HSE06 hybrid DFT run on diamond cubic Si [Fd-3m], Zn on Si's site next to interstitial Li, net spin 1 μB at charge 0 and 0 μB at charge -1 (remark: from an extrapolated curve; such values missed their lab check) finished: reorganization energy in charge state 0, from the optimized geometry of charge state -1 = 0.11 eV, Huang-Rhys parameter for charge state 0, from the relaxed geometry of charge state -1 = 4.8
r2SCAN+rVV10//rev-vdW-DF2 run on AlHCl2/IrAl(110) with mixed Al/Ir termination (remark: the same calculation in rev-vdW-DF2 missed its lab check on binding energies; a bond is so stretched that an adsorbate may be little more than its pieces) finished: adsorption free energy in the harmonic approximation at 200 °C and 10 Pa = -2.16 eV, adsorption free energy in the harmonic approximation at 300 °C and 10 Pa = -1.90 eV, adsorption free energy in the harmonic approximation at 400 °C and 10 Pa = -1.65 eV
rev-vdW-DF2 run on elementary step RhCl* → Rh* + Cl* on Rh(211) in the presence of 23.4 preadsorbed Si* per nm², 1.07 nm² cell (remark: this method missed its lab check on clean surfaces' barriers; the layer has a lower arrangement that the search missed; the surface itself rearranges; the layer rearranges into a lower form than its reference; only an estimate, as no saddle converged; a reactant or product has no intact minimum; the top lies below the separated reactants or products) finished: ETS(covered) − ETS(clean), both relative to the gas phase = -2.02 eV
r2SCAN on r2SCAN+rVV10 geometries run on hydroxylated m-ZrO2(-111) at a bridging OH coverage of 4.5 nm⁻², Zr atom (in C2H7NOZr; bonded to O and N, and to 3 O of the surface) of the adsorbed product of the step (O)2Zr(NMe2)2* + H2O → (O)2Zr(NMe2)(OH)* + HNMe2 (earlier: Zr(NMe2)4 binds at O-H and loses NMe2 as HNMe2, then the grafted group loses NMe2 as HNMe2 to another O-H), coverage 0.75 per nm² (remark: the product may have lower forms) finished: atoms-in-molecules (AIM) charge on Zr in the ground state = 2.57 e, Bader charge of Zr with the core hole (hole charge included) = 2.62 e, increase in the adsorbate's Bader electron population with the core hole (an overestimate of the charge transfer) = 0.61
r2SCAN+rVV10//rev-vdW-DF2 run on hexagonal vanadium disilicide (10-11) [P6_222], outer planes as cut: Si/VSi/V/VSi at depths of 0.0/0.5/1.1/1.7 Å (remark: not checked against measurements) finished: specific surface energy (at mid-range chemical potentials) = 2.61 J/m^2
DFT (PBEsol) run on calcium and silicon co-doped zinc blende GaN, 16.7 at.% Ca and 16.7 at.% Si on the cation sublattice, stress-free, one quasi-random Ga32Ca8Si8N48 cell (remark: not checked against measurements) finished: lattice parameter a = 4.556 Å
HSE06 hybrid DFT run on Y-doped wurtzite Al0.75Sc0.25N with Y on 16.7% of cation sites, stress-free, one quasi-random Al28Sc12Y8N48 cell (remark: this method missed its lab check) finished: theoretical band gap (counting any defect levels) = 4.21 eV
DFT-LDA run on B-doped wurtzite AlN with B on 4.17% of cation sites, (0001) film at 0% biaxial strain, one quasi-random Al46B2N48 cell (remark: the same calculation in r2SCAN+rVV10 missed its lab check) finished: ion-clamped dielectric constant perpendicular to c = 4.49, high-frequency dielectric constant parallel to the c axis = 4.70
r2SCAN on r2SCAN+rVV10 geometries run on (101)-oriented α-cristobalite SiO2 with surface concentrations of 2.4 × 10¹⁴ OSi(CH3)3/cm² and 2.4 × 10¹⁴ OH/cm², C atom (bonded to 3 H and Al; one of 2 alike) of intact adsorbed AlMe2(OiPr), coverage 0.61 per nm² (remark: one of several forms of this termination) finished: atoms-in-molecules (AIM) charge on C in the ground state = -0.62 e, Bader charge of C with the core hole (hole charge included) = -1.37 e, increase in the adsorbate's Bader electron population with the core hole (an overestimate of the charge transfer) = 0.11, max–min spread in initial-state C 1s chemical shifts among like atoms = 0.33 eV
r2SCAN meta-GGA run on B at the (10-13)[1-210] symmetric tilt grain boundary in hcp Ru, one solute atom per 0.67 nm² (remark: only its sign was checked against measurements; the host has moments that may be an artifact) finished: Rice-Wang change in work of separation per solute atom, solute at its most stable site on either fracture surface (negative if embrittling) = 0.11 eV, change in work of separation per unit area (solute at its most stable site on either fracture surface) = 0.03 J/m^2
ωB97M-V/SMD//B3LYP-D4 run on breaking of the Si-N bond of the SiN_x model cluster Si(NHSiH3)2(OH)-NHSiH3 by the H3PO4/H3O⁺ pair in water, 3 further explicit waters, etchant at 1 mol/L, its parts already together, associative path (remark: this method missed its lab check; ωB97M-V's Si-N barriers are far below those from measured etch rates) finished: in vacuo electronic energy contribution to the free energy of activation at 25 °C = -29.8 kJ mol⁻¹, solvation contribution to the Gibbs free energy of activation (implicit solvent, 25 °C) = -7.4 kJ mol⁻¹, zero-point energy contribution to the Gibbs free energy of activation at 25 °C = 14.7 kJ mol⁻¹, finite-temperature enthalpy correction to the Gibbs free energy barrier (without ZPVE) at 25 °C = -0.5 kJ mol⁻¹, -TΔS term in the Gibbs free energy barrier at 25 °C = 58.8 kJ mol⁻¹
scalar-relativistic LDA run on isolated Bi⁰–Bi⁰ atom pair, lowest electronic state found, relative to the separate atoms (remark: not checked against measurements) finished: pair interaction energy at an interatomic distance of 1 Å = 460.3 eV, pair interaction energy at an interatomic distance of 1.1 Å = 293.7 eV
RPBE ΔSCF on r2SCAN+rVV10 geometries run on bare RuAl(110), C atom (bonded to 3 H and C; one of 3 alike) of intact adsorbed (2,4-dimethylpentadienyl)(ethylcyclopentadienyl)ruthenium, coverage 1.00 per nm² (remark: not checked against measurements; partly dissociated, with a bond stretched by over 18%) finished: core-level C 1s binding-energy shift (relative to C bonded to 3 H and C in gaseous Ru(EtCp)(dmpd), 1.51 Å from its heavy neighbour, after adding the adsorbate-free surface's work function) = -0.67 eV
r2SCAN+rVV10 run on wurtzite AlN doped with Ca on 12.5% of cation sites and charge-compensated by vacancies on 4.17% of the N sites, stress-free, one quasi-random Al42Ca6N46 cell finished: cell volume per cation = 21.91 Å³, ratio of lattice constants c/a = 1.577, mean internal coordinate u = 0.3938
HSE06 on r2SCAN geometries run on amorphous In-Ga-O with In:Ga = 2:1, O vacancy holding one H (charge 0; as H on metal; the missing O was bonded to 2 In and 1 Ga; nearest metals Ga at 1.9 Å, In at 2.2 Å, In at 2.3 Å, In at 3.4 Å and In at 3.5 Å) (remark: not checked against measurements; a learned potential made the glass; this form is never the stable one in HSE06) finished: RMS field spread σB of the whole In, Ga and H EPR hyperfine pattern about its center of gravity = 569.2 mT, second-moment width √M2 of the full In, Ga and H ESR hyperfine envelope omitting the nucleus with the largest share of M2 = 13.0 mT, participation ratio (PR) of the spin density as a fraction of a roughly 180-atom cell = 0.022
rev-vdW-DF2 run on CH3 adsorbed on Co/Si-terminated CoSi2(110) (remark: this method missed its lab check) finished: surface binding energy of the adsorbate, Eb (negative if bound) = -2.29 eV, ΔE_form (ref. CH4(g) and H2(g)) = 0.17 eV
ωB97M-V//ωB97X-D3(BJ) run on gaseous BMeBr2, name: dibromo(methyl)borane (remark: not checked against measurements) finished: electron affinity (adiabatic) = 0.27 eV, VDE of the anion = 1.33 eV
rev-vdW-DF2 run on reaction Ir(EtCp)(cod)* → Ir(cyclo[C(CHCH3)CHCHCHCH])(cod)* + H* on Ir(111), cod: 1,5-cyclooctadiene (remark: this method puts whole depositions too far uphill) finished: ΔE of reaction with adsorbates at infinite separation = -2.92 eV
B3LYP-D4/C-PCM with no outer waters run on aqueous [Ru(NH3)4(OH)(H2O)]²⁺, octahedral, doublet finished: bond distance d(O–H) for the H with the most positive atomic charge = 0.972 Å, E_ZPE = 514.3 kJ mol⁻¹, coordination number of ruthenium = 6
DLPNO-CCSD(T)/CBS//B3LYP-D4 plus ωB97M-V/SMD solvation run on the aqueous cleavage of the Si-H bond of SiH2(GeH3)-H (a cluster model of SiGe) by OH⁻, 3 further explicit waters, etchant at 1 mol/L, an alternative to the lowest path found, associative path (remark: this method missed its lab check) finished: Gibbs free energy barrier at 25 °C (largest rise from the reactants or any preceding minimum) = 92.3 kJ mol⁻¹
r2SCAN meta-GGA run on Ru atom occupying an Ta site in amorphous Ta50N32O18, mean over sites (remark: not checked against measurements; a learned potential made the glass; some hops differ from the host atom's; sites were chosen for an easy hop of the host's atom) finished: binding energy with an adjacent tantalum vacancy, positive when binding is favorable = -0.32 eV
HSE06 ΔSCF on r2SCAN geometries run on amorphous In-Zn-O with In:Zn = 1:3, O atom (of those within 4 Å) whose 1s level changes most at an O vacancy holding one H (charge -1; with two electrons trapped on metals) (remark: not checked against measurements; a learned potential made the glass; without the cell's charged background, about 0.2 eV higher per unit of positive charge; most sites may ionize in a larger cell; some sites include a lasting rearrangement of the glass; most sites are probably less stable than at charge +1) finished: O 1s BE shift vs. the defect-free film's O mean (average of 9 sites) = -0.43 eV, minimum ΔEB(O 1s) over 9 sites, referenced to the mean for O in the defect-free film = -1.26 eV, O 1s BE shift vs. the defect-free film's O mean (highest of 9 sites) = 0.81 eV
PBEsol on r2SCAN geometries run on MgO [Fm-3m], recoiling Mg atom, bonded to 6 O, 184-atom cell at 0 K, kicked about 3° off [211], 37° from pointing at a bonded neighbour, on a line that passes 1.1 Å from the O atom 3.5 Å ahead, one trajectory after a recoil of 56.3 eV (remark: not checked against measurements) finished: highest potential energy of any trajectory frame, referenced to the ideal crystal = 38.84 eV
rev-vdW-DF2//r2SCAN+rVV10 run on bare Cu(111), bis(ethylcyclopentadienyl)ruthenium adsorbed, 0.88 nm² cell (remark: this method missed its lab check on desorption) finished: energy of molecular adsorption, with negative values meaning bound = -0.88 eV